Calculated properties

At the HSE06 + SOC level, the Hg0.5Zn0.5S0.0625Se0.4375Te0.5/Cd0.4375Mg0.5625Se0.75Te0.25 heterojunction, strained to ZnTe (001) shows a ΔEc (Cd0.4375Mg0.5625Se0.75Te0.25 relative to Hg0.5Zn0.5S0.0625Se0.4375Te0.5) of 0.785 eV, a ΔEv (Hg0.5Zn0.5S0.0625Se0.4375Te0.5 relative to Cd0.4375Mg0.5625Se0.75Te0.25) of 0.640 eV, a calculated band gap Eg of Hg0.5Zn0.5S0.0625Se0.4375Te0.5 of 0.677 eV and a calculated band gap Eg of Cd0.4375Mg0.5625Se0.75Te0.25 of 2.102 eV. At the r²SCAN+rVV10 with HSE06 band edges level, PbFCl-type NdSF (001) on SiC (100) (F-43m) (remark: 4f levels left out) shows a ΔEv (NdSF relative to SiC) of -0.17 eV and a ΔEc (NdSF relative to SiC) of -0.34 eV. At the r²SCAN+rVV10 with HSE06 band edges level, a rutile-type RuO2 (100)/orthorhombic YF3 (010) stack (remark: this method failed a lab check: a barrier's change between two metals on one substrate) shows an Ec − EF at the interface of 5.63 eV and an EF − Ev at the interface of 4.68 eV. According to r2SCAN, Ag3Zr on top of a-HfO2 (remark: a learned potential made the glass; this method failed a lab check: effective work function on HfO₂) has an effective metal work function of 3.726 eV. According to r²SCAN with HSE06 band edges, Ti on top of a-SiO2 (remark: a learned potential made the glass; doubtful) has an EF − Ev at the interface of 5.496 eV. According to r²SCAN+rVV10 with HSE06 band edges, Fm-3m CaF2(111) on P43212 Cu2S(102) has a ΔEv (CaF2 relative to Cu2S) of -4.78 eV and a ΔEc (CaF2 relative to Cu2S) of 3.40 eV. According to r²SCAN+rVV10, tetragonal Pb2ZrTiO6 (110) [perovskite (100)] with an orthorhombic CuSbS2 (001) overlayer has a work of separation W_sep of 0.73 J/m^2, a shortest interatomic distance across the interface of 2.11 Å and a potential step due to the interface dipole of 0.49 eV. At the r²SCAN+rVV10 level, Cu3Au (111) deposited on SiC (10−10) (4H structure) shows an equilibrium interfacial distance d0 of 1.69 Å. According to r²SCAN+rVV10 with HSE06 band edges, tetragonal PrOBr (001) on orthorhombic Sr3As4 (110) (remark: 4f levels left out) has a ΔEv (PrOBr relative to Sr3As4) of -3.09 eV and a ΔEc (PrOBr relative to Sr3As4) of 1.16 eV. According to r²SCAN+rVV10, cubic GeTe (100) with a tetragonal HgCdTe2 (001) [zincblende (100)] overlayer has a work of separation W_sep of 0.31 J/m^2, a shortest interatomic distance across the interface of 3.22 Å and a potential step due to the interface dipole of 0.06 eV. At the r²SCAN with HSE06 band edges level, V2C on AlN(000-1) (remark: this method failed its lab check) shows an Ec − EF at the interface of 2.27 eV and an EF − Ev at the interface of 3.34 eV. At the r2SCAN level, crystalline Zr3NbC4 on top of a-ZrO2, with 2 interfacial O atoms per nm² (remark: a learned potential made the glass) shows a separated-electrode WF of 4.568 eV and a work of separation W_sep without relaxation of 4.011 J/m^2.